At the TM level, a neutral V(In) center (next to 8 Hf and 4 In) in Hf5In3 in Cmmm, no. 65 (32-atom supercell, In-rich conditions) (remark: doubtful: it includes the strain energy of another functional's geometry) shows an E_f of 2.58 eV.
At the HISS level, a Bi(Sn) center in Sc4RuRh2Sn in R-3m, no. 166 (sublattice concentration 1/4) shows a density of electronic states g(E) within roughly 0.4 eV on either side of the Fermi level of 0.323 states/eV per atom.
According to DFT-PBEsol, a neutral Mg vacancy (next to 10 Mg and 2 Mn) in Mg14MnGa in P-6m2 (48-atom cell) has a density of electronic states g(E) within roughly 0.4 eV on either side of the Fermi level of 0.462 states/eV per atom, a spin polarization near the Fermi level of -22.94 % and a largest atomic spin magnetic moment of 3.861 μB.
At the r²SCAN+D3(BJ) level, a P(Te) center in ordered In0.5Ga0.5S0.5Te0.5 in P-6m2, no. 187 (sublattice concentration 1/8) (remark: doubtful) shows a net spin magnetic moment per cell of 0.107 μB and a largest atomic spin magnetic moment of 0.018 μB.
At the DFT-HSE06 level, a Ni(Ru) center in La5Ru2Au in Fmmm, no. 69 (sublattice concentration 1/8) shows a density of electronic states g(E) within roughly 0.4 eV on either side of the Fermi level of 0.796 states/eV per atom.
At the DFT-HSE06 level, Cs4TlCl5 in I4, no. 79 shows a lattice constant a of 10.95 Å, a c of 7.005 Å, a calculated density of 3.614 g/cc, an average distance from each atom to its closest neighbor of 3.321 Å and a minimum nearest-neighbour distance of 3.009 Å.
At the DFT-r2SCAN level, a neutral V(Ir) center in WIr3 in Pm-3m, no. 221 (32-atom supercell, W-rich conditions) shows an E_f of 1.98 eV.
According to BLYP, a Pt(Ni) center in Ni2SiO4 in Fd-3m, no. 227 (sublattice concentration 1/8) has a net spin magnetic moment per cell of 13.99 μB and a largest atomic spin magnetic moment of 1.570 μB.
At the DFT-PBEsol level, stannite Cu2CdSnS4 (remark: doubtful: two programs disagree under PBEsol) shows a median of the optical transition energies of 3.012 eV.
According to DFT-HSE06, a (001)-oriented surface of LaZn2In in Pmma, no. 51 (film thickness 23.0 Å) has a workfunction of 3.54 eV.
At the BEEF-vdW level, a Pd(Co) center in WMoIr3Co3 in P-6m2, no. 187 (sublattice concentration 1/9) (remark: doubtful: it includes the strain energy of another functional's geometry) shows a substitution energy E_sub of 0.24 eV.
According to DFT-r2SCAN, a (11-20)-oriented surface of ordered InTe0.4Se0.4S0.2 in R3m, no. 160 (film thickness 6.2 Å) has a γ_surf of 0.27 J/m2.
At the AM05 level, a (110)-oriented surface of MgZn2Te3 in C2221, no. 20 (film thickness 17.7 Å) shows a calculated lowest direct band-gap energy E_dir of 1.857 eV.
According to DFT-PBEsol, a Re(Ni) center in Ni2In3 in P-3m1, no. 164 (sublattice concentration 1/12) (remark: doubtful) has a substitution energy E_sub of 2.29 eV.
At the DFT-r2SCAN level, a neutral V(Cl) center in Rb2ScInCl6 in R-3, no. 148 (30-atom supercell) shows a net spin magnetic moment per cell of 1 μB and a largest atomic spin magnetic moment of 0.249 μB.
At the r²SCAN+D4 level, a neutral V(Na) center (14-fold site) in Na5CuO2Te in P4/mmm, no. 123 (36-atom supercell) shows a calculated widest gap in the density of states around E_F of 1.945 eV and a calculated energy of the lowest unoccupied state relative to the highest occupied state of 0.000 eV.
At the PET-OMAD-S (machine-learned potential) level, ScPtPdZn in I-4m2, no. 119 shows a volume of 15.3 Å³ per atom.
At the DFT-PBEsol level, Mg4Sc5Ni in P4/mmm, no. 123 shows a K_0 of 56 GPa.
According to DFT-HSE06, a (010)-oriented surface of Ag2CuZn3 in Cmmm, no. 65 (film thickness 19.0 Å) (remark: doubtful: it includes the strain energy of another functional's geometry) has a γ_surf of 1.06 J/m2.
At the r²SCAN-L level, Pt substituting for Al in Ti2AlC MAX phase in P63/mmc (1 in 8) (remark: doubtful: it includes the strain energy of another functional's geometry) shows a substitution energy E_sub of -0.16 eV.
At the WC level, a Bi(Sn) center in HfCuSn in I4/mmm, no. 139 (sublattice concentration 1/10) (remark: doubtful: it includes the strain energy of another functional's geometry) shows a substitution energy E_sub of 0.77 eV.
At the DFT-r2SCAN level, a (110)-oriented surface of Pt5Ag in P4/mmm, no. 123 (film thickness 3.9 Å) shows a γ_surf of 1.94 J/m2.
At the rVV10 level, ordered GeS0.375Se0.375Te0.25 in Cm, no. 8 shows a volume of 25.6 Å³ per atom.
At the DFT-r2SCAN level, a (100)-oriented surface of YNiZnSi2 in I-4m2, no. 119 (film thickness 7.8 Å) shows a γ_surf of 1.68 J/m2.